With PET-OMAD-S+D3(BJ) (machine-learned potential), we obtain for WSTe in P$\bar{3}$m1 a volume of 19.6 Å³ per atom.
With SevenNet-l3i5+D3(BJ) (machine-learned potential), we obtain for AlInO$_{3}$ in R3c a volume of 10.3 Å³ per atom.